{"compound": "MgZn7Se8", "space_group": "F-43m", "system": "Ca on Mg's site, an ordered alloy", "method": "DD-RSH-CAM", "distance from the Ca atom to its nearest neighbour, Se (charge +2) [Å]": 2.76, "displacement of the Ca atom from the lattice site (charge +2) [Å]": 1.94, "distance from the Ca atom to its nearest neighbour, Se (charge 0) [Å]": 2.71, "displacement of the Ca atom from the lattice site (charge 0) [Å]": 0.02}
{"compound": "alpha-GeSe", "space_group": "Pnma", "system": "Ca on Ge's site", "method": "DD-RSH-CAM", "distance from the Ca atom to its nearest neighbour, Se (charge 0) [Å]": 2.88, "displacement of the Ca atom from the lattice site (charge 0) [Å]": 0.48}